Simulation summary

Crystal, Symmetry, Case, Functional, Atomic volume [A^3/atom]
V2Co4PtGeSi4, I4mm, at 2.5 GPa, PET-OMat-S (machine-learned potential), 11.9